* Li3CeU3Se8 [R-3m, rhombohedral]: r²SCAN+rVV10 density of states at the Fermi level with spin-orbit coupling 0.42 per eV per atom